Simulation summary

| formula | symmetry | system | functional | remark | result |
|---|---|---|---|---|---|
| *RuHOF$_{3}$ + *H → *RuOF$_{3}$ + *H$_{2}$ on Ru(0001) | - | - | rev-vdW-DF2 | this method puts whole depositions too far uphill | ΔE$_{r}$ (each adsorbed species calculated separately) 0.28 eV |
| Cu | Fm$\bar{3}$m, no. 225 | complex of an interstitial H atom and a substitutional S_Cu defect, 108-site supercell | RPBE on rescaled r²SCAN geometries | not checked against measurements; only an order of magnitude, with no vibrational entropy | common logarithm of the equilibrium pair formation constant at 100 °C (pairs over the product of unbound solutes, each normalised per host atom, at infinite dilution) 1.6; common logarithm of the equilibrium pair formation constant at 400 °C (pairs over the product of unbound solutes, each normalised per host atom, at infinite dilution) 1.4 |